DFT results

InGaZnO4 (amorphous, low density, 4.75 g/cm³), O atom (bonded to 1 In and 2 Ga at 1.85 to 2.10 Å), defect-free, quenched sample 1; r2SCAN with semicore states (remark: such values missed their lab check; a learned potential made the glass); C_Q (e²qQ/h) of ¹⁷O 6.05 MHz